Computed values

Calculations on wurtzite indium arsenide (space group P6_3mc, hexagonal) (+3% uniaxial strain along [0001]) with r²SCAN yield a strain energy Es of 7.741 meV per atom and a σ_uniaxial (tensile > 0) of 2.909 GPa.
Calculations on A15 Ta3Au (-3% biaxial strain in the (111) plane) with EAM (force field) yield a strain energy Es of 17.53 meV per atom and an avg. in-plane stress (+ = tension) of -4.879 GPa.